Simulation summary

When rhombohedral graphite (C) [R$\bar{3}$m, no. 166] is calculated with r2SCAN+rVV10, the C$_{11}$ is 1104 GPa, the C$_{12}$ is 189 GPa, the C$_{13}$ is -4.5 GPa, the C$_{33}$ is 40.7 GPa, the C$_{44}$ is 5.0 GPa and the C$_{14}$ is 1.6 GPa.
When Sr3AgN [Pm-3m] is calculated with r2SCAN+rVV10, the N(E$_{F}$) is 0.53 per eV per atom.
We ran r²SCAN on CmOCl [P4/nmm, no. 129] and found that its m$_{h}$* (ab plane) is 2.1 m0.
We ran r²SCAN on the calcium manganese platinum silicide Ca$_{2}$MnPt$_{3}$Si$_{4}$ [P$\bar{4}$m2, no. 115] and found that its maximum spin moment within an atomic sphere is 3.41 Bohr magnetons.